Computed values

formula  space group  functional  result  expt.
hexagonal Mg₂Os₃Si  #194  DFT-r2SCAN  crystal density 11.58 g cm⁻³; decomposition energy ΔEd (compound minus competing phases) 172 meV/atom; cohesive energy 5.42 eV per atom; N(EF) 0.54 per eV per atom  -
tetragonal PtCr₂O₆  #136  DFT-r2SCAN  crystal density 7.36 g cm⁻³; decomposition energy ΔEd (compound minus competing phases) -5 meV/atom; cohesive energy 4.97 eV per atom; N(EF) 0.33 per eV per atom  -
tetragonal KFe₁₀Ge₄As  #83  DFT-r2SCAN  crystal density 6.60 g cm⁻³; decomposition energy ΔEd (compound minus competing phases) 174 meV/atom; cohesive energy 4.09 eV per atom; N(EF) 0.48 per eV per atom  -
Li2MoO4  R-3  DFT-r2SCAN  crystal density 3.07 g cm⁻³; decomposition energy ΔEd (compound minus competing phases) -61 meV/atom; cohesive energy 5.20 eV per atom  density = 3.03 g/cm³ (single crystal)
orthorhombic Cu₂AlTe₃  #36  DFT-PBEsol  crystal density 5.73 g cm⁻³; N(EF) 0.42 per eV per atom  -
cubic triiron silicide  #223  DFT-r2SCAN  crystal density 6.97 g cm⁻³; decomposition energy ΔEd (compound minus competing phases) -28 meV/atom; cohesive energy 4.88 eV per atom; N(EF) 0.39 per eV per atom  Fe3Si (Fm-3m): density = 7.181 g/cm³ (X-ray)
hexagonal chromium diboride  #194  DFT-r2SCAN  crystal density 5.26 g cm⁻³; decomposition energy ΔEd (compound minus competing phases) 11 meV/atom; cohesive energy 5.63 eV per atom; N(EF) 0.31 per eV per atom  CrB2 (P6/mmm): density = 5.2 g/cm³ (theoretical density)
trigonal aurous iodide  #154  DFT-r2SCAN  crystal density 7.45 g cm⁻³; decomposition energy ΔEd (compound minus competing phases) 43 meV/atom; cohesive energy 2.38 eV per atom  AuI (P42/ncm): cohesive energy = 117.4 kcal/mol (298 K); AuI (tetragonal, P42/ncm): density = 8.25 g/cm³
orthorhombic Tb₂MnSe₄  #62  DFT-r2SCAN  crystal density 5.83 g cm⁻³; decomposition energy ΔEd (compound minus competing phases) 14 meV/atom  -
ZnGa2SnN4  Pc  r²SCAN+rVV10  crystal density 6.42 g cm⁻³; decomposition energy ΔEd (compound minus competing phases) 4 meV/atom; cohesive energy 4.23 eV per atom  -
tetragonal Cs₂LaPd₅As₂  #139  DFT-r2SCAN  crystal density 7.18 g cm⁻³; decomposition energy ΔEd (compound minus competing phases) -7 meV/atom; cohesive energy 3.83 eV per atom; N(EF) 0.23 per eV per atom  -
trigonal GeSb₄Te₄  #164  r²SCAN+D4  crystal density 6.35 g cm⁻³; decomposition energy ΔEd (compound minus competing phases) 25 meV/atom; N(EF) 0.03 per eV per atom  GeSb4Te4 (trigonal): density = 6.507 g/cm³ (calculated from X-ray cell)
monoclinic ThSiSe  #11  DFT-r2SCAN  crystal density 7.82 g cm⁻³; cohesive energy 5.73 eV per atom; N(EF) 0.077 per eV per atom  ThSiSe (tetragonal, P4/nmm): density = 7.99 g/cm³ (X-ray density)
cubic PtGeTe  #198  DFT-r2SCAN  crystal density 10.52 g cm⁻³; cohesive energy 4.42 eV per atom  -
BaLa12Mn3Al4S28  P3  DFT-r2SCAN  crystal density 4.33 g cm⁻³; decomposition energy ΔEd (compound minus competing phases) 63 meV/atom; cohesive energy 5.30 eV per atom  -
hexagonal YHI₂  #194  r²SCAN+rVV10  crystal density 5.37 g cm⁻³; decomposition energy ΔEd (compound minus competing phases) -65 meV/atom; cohesive energy 3.79 eV per atom  -